| Crystal | Symmetry | System | Theory | Result |
|---|---|---|---|---|
| W3Si2 | P4/mbm | on the lattice of Nb3Si2 | r²SCAN | near-Fermi-level density of states (DOS, window half-width ≈ 0.2 eV) 0.623 states/eV per atom; VRH shear modulus G 57.89 GPa; modulus of elasticity (Hill average) 155.2 GPa; elastic stiffness coefficient c$_{11}$ 227.6 GPa; elastic stiffness coefficient c$_{12}$ 145.4 GPa; elastic stiffness coefficient c$_{13}$ 132.3 GPa |
| ordered W$_{0.6}$Mo$_{0.4}$ | #69 | under uniaxial strain of -0.75% in the [001] direction | LDA | near-Fermi-level density of states (DOS, window half-width ≈ 0.2 eV) 0.531 states/eV per atom; σ$_{uniaxial}$ (tensile > 0) -2.876 GPa |
| PbSiP$_{2}$ | #156 | using the PbSiAs$_{2}$ cell parameters | PBEsol | near-Fermi-level density of states (DOS, window half-width ≈ 0.2 eV) 0.585 states/eV per atom; mean carrier speed at the Fermi energy 4.572 10⁵ m/s |
| TiTaNiAl$_{5}$ | #3 | - | LAK | near-Fermi-level density of states (DOS, window half-width ≈ 0.2 eV) 0.588 states/eV per atom |